First-principles data

- loss of O⁻ from RuO(OH) on gas-phase electron attachment to leave neutral Ru(OH): r2SCAN-D4//ωB97X-D3(BJ) (remark: not checked against measurements; a ground state's spin is unsure) thermochemical threshold Eth(0 K) 3.95 eV
- the gas-phase dissociative ionization e⁻ + AsH(NMe2) → As(NMe2)⁺ + H + 2 e⁻: r2SCAN-D4//ωB97X-D3(BJ) (remark: not checked against measurements) thermochemical threshold Eth(0 K) 9.77 eV
- the gas-phase dissociative electron attachment e⁻ + Mo(NMe2)3 → Mo(NMe2)2⁻ + NMe2: r2SCAN-D4//ωB97X-D3(BJ) (remark: not checked against measurements) thermochemical threshold Eth(0 K) 2.70 eV
- the gas-phase dissociative electron attachment e⁻ + InH(NH2)2 → In(NH2)2⁻ + H: B2GP-PLYP-D3(BJ)//ωB97X-D3(BJ) (remark: not checked against measurements) thermochemical threshold Eth(0 K) 1.12 eV
- the gas-phase dissociative ionization e⁻ + MoO2(OEt) → MoO2 + OEt⁺ (rearranged) + 2 e⁻: ωB97M-V//ωB97X-D3(BJ) (remark: not checked against measurements) thermochemical threshold Eth(0 K) 10.67 eV
- gas-phase dissociative electron attachment e⁻ + Ti(SiMe3)Cl3 → Ti(SiMe3)Cl2 + Cl⁻: PBE0-D3(BJ)//ωB97X-D3(BJ) (remark: not checked against measurements) thermochemical threshold Eth(0 K) 0.92 eV
- reaction RuOCl4(g) + e⁻ → RuCl4⁺(g) + O⁻(g) + e⁻: CCSD(T)//ωB97X-D3(BJ) (remark: not checked against measurements; some of this molecule's thresholds have a large triples correction) thermochemical threshold Eth(0 K) 11.71 eV
- the gas-phase ion-pair formation e⁻ + RuH2Cl2 → RuHCl2⁺ + H⁻ + e⁻: CCSD(T)//ωB97X-D3(BJ) (remark: not checked against measurements) thermochemical threshold Eth(0 K) 11.45 eV